DFT results

trigonal Co6RhRu3 [P3m1], +3% uniaxial strain along [1-100] / HSEsol (remark: doubtful) / net magnetic moment 1.49 μB per atom
Au6InSn [Cmmm], +0.75% shear strain between [100] and [010] / PBEsol / density of states within about 0.2 eV of the Fermi level 0.362 states/eV per atom / energy relative to the unstrained cell 0.065 meV/atom / shear stress 0.162 GPa
orthorhombic ZnLaCd4 [Pmma] / PET-OMAD-S (machine-learned potential) (remark: without LO-TO splitting) / highest zone-center phonon frequency 185 cm⁻¹
tetragonal InMn2Ti [P4/mmm], on the lattice of TiMn2Al / PBEsol (remark: doubtful) / net magnetic moment 0.71 μB per atom
rhombohedral Zn3Pb2Se3Te2 [R3m], at 1 GPa / GW (G₀W₀@r2SCAN) / calculated band gap 0.89 eV
V2MoSe6 [P-1] / LDA / density of states within about 0.4 eV of the Fermi level 0.513 states/eV per atom
tetragonal In4GeBi2Te [I-42m] / PBEsol / calculated band gap 0.00 eV
Pt2Ge2TeSe [P21], +1% uniaxial strain along [010] / LDA (remark: doubtful: the gap is so narrow that the bands may be crossed or inverted) / calculated smallest direct gap 0.716 eV